Simulation summary

PBEsol predicts that intermetallic ScGa2 in Cmcm, no. 63 has a formation energy from the elements of -0.49 eV atom⁻¹.
HSE06+D3(BJ) gives ordered InTe0.5Se0.5 in P-3m1, no. 164 (remark: doubtful: it includes the strain energy of another functional's geometry) a formation energy from the elements of -0.46 eV atom⁻¹.